First-principles data

## bare W(110) vs. amorphous Si3N4, NH2 and NH densities 4.3 and 4.3 nm⁻², initial uptake of HfCl4 after the inhibitor tris(dimethylamino)(methyl)silane (100 Pa; a layer with a one-molecule gap in each cell wherever it stays), precursor supplied at 10 Pa
transition-state theory on r2SCAN+rVV10 (no better than guessing on published processes) results
remark: this method missed its lab check on sticking probabilities; first steps on ideal surfaces, not a film's selectivity; one patch of a glass that a learned potential made; the slab has a lower form; this approach missed its lab check on selectivity; uptake on Si3N4 may be too high; uptake on W(110) may be too high
log10 of the uptake rate on W(110) over that on Si3N4 (150 °C): 0.0
log10 of the uptake rate on W(110) over that on Si3N4 (250 °C): 0.0
log10 of the uptake rate on W(110) over that on Si3N4 (350 °C): 0.0